Hg3 Pb1 S4 [No. 215] by N12-SX -> electron effective mass 0.44 m_e
Al2 C1 O1 Sc6 [No. 225] by TM -> formation energy -1.10 eV/atom
Nb1 Ni1 Pt1 [No. 15], (001) in-plane biaxial strain of +4.5% by PET-MAD-S 1.6 (machine-learned potential) (remark: without LO-TO splitting) -> highest zone-center phonon 275 cm-1
Mo1 P5 Ta2 Zr2 [No. 187] by AM05 -> theoretical band gap 0.00 eV
Ba1 La2 O3 [No. 164] by HSEsol+SOC -> volume 17.5 Å³/atom
Ni2 Sn1 Zr2 [No. 65] by PBEsol -> theoretical band gap 0.00 eV
ordered LaYTe0.5Se1.5At2 [No. 8] by HSE06+D3(BJ) -> electron effective mass 1.18 m_e
In5P2As2Sb [R3m] by PBEsol -> theoretical band gap 0.00 eV
As1 In5 N2 P1 Sb1 [No. 8] by PBEsol -> volume 22.6 Å³/atom
C4 Cr1 Nb3 [No. 221], (001) in-plane biaxial strain of -1% by LAK -> density of states within about 0.2 eV of the Fermi level 0.283 states/eV per atom, spin polarisation near the Fermi level -0.07 %, largest spin moment on one atom 2.488 μB
PbMgSSe [R3m] by PBEsol -> electron effective mass 0.27 m_e
ZrGa2 [P6/mmm], +1.5% shear strain between [0001] and [11-20] by MACE-MPA-0 (machine-learned potential) -> lowest optical phonon at the zone centre (negative if imaginary) -27.77 cm⁻¹